DFT results

SCAN predicts that ZrPdNiSi2 (I-4m2) has a density of states within about 0.2 eV of the Fermi level of 0.567 states/eV per atom.

PET-OMat-S (machine-learned potential) gives Be2PbSiP4 (I-4, No. 82) a bulk modulus of 75 GPa.

LDA gives Ag3Ga2 (P-3m1, No. 164) a calculated band gap of 0.00 eV.

LDA predicts that Cs2AuCl (P4/mmm, No. 123) has an energy of formation of -1.27 eV per atom.

r2SCAN predicts that BiTe2 (C2/m, No. 12) (remark: without LO-TO splitting) has a top optical phonon of 151 cm⁻¹.

PBEsol predicts that LaInO (P4/nmm, No. 129) has a density of states within about 0.4 eV of the Fermi level of 0.426 states/eV per atom.

LDA predicts that Sr2LuAgF8 (I4/mmm, No. 139) has a mean electron mass of 0.56 electron masses.

r2SCAN50 gives CsLaS2 (R-3m, No. 166) (with the lattice vectors of CsErS2) a calculated band gap of 5.35 eV.